Calculated properties

According to HSE06+BSE, tetragonal SrHfO3 has a binding energy E_bind of the lowest momentum-direct exciton of 0.560 eV and a real part of the complex refractive index at 589 nm with excitonic effects of 2.133.
According to SevenNet-0 (machine-learned potential), ReInAl2 in No. 139 has a lowest Γ-point phonon frequency excluding acoustic modes (imaginary reported as negative) of 83.79 cm^-1.
At the DFT-LDA level, Ge2STe in R3m shows a lowest Γ-point phonon frequency excluding acoustic modes (imaginary reported as negative) of 58.79 cm^-1.
According to N12, TaNb3C4 in No. 139 has a near-Fermi-level density of states (DOS, window half-width ≈ 0.4 eV) of 0.343 states/eV per atom.
At the DFT (PBEsol) level, hcp In (initial space group Cmcm) shows a lowest Γ-point phonon frequency excluding acoustic modes (imaginary reported as negative) of 39.82 cm^-1.
At the DFT (PBEsol) level, Hg4Te3Se in No. 215 (remark: metallic, and in good metals electrons carry most of the heat; the lattice part leaves out scattering by electrons, so may be too high) shows a mean κ_lat (T = 300 K) of 0.821 W/m-K and an average κL at 300 K (isotopically pure) of 0.822 W/m-K.
According to r2SCAN meta-GGA, GaAlNP in P3m1 (+1.5% uniaxial strain along [0001]) has an E_strain of 2.523 meV atom⁻¹ and a tension-positive uniaxial stress of 3.641 GPa.
According to HSE06 hybrid DFT, Nb in No. 227 has a near-Fermi-level density of states (DOS, window half-width ≈ 0.2 eV) of 0.646 states/eV per atom.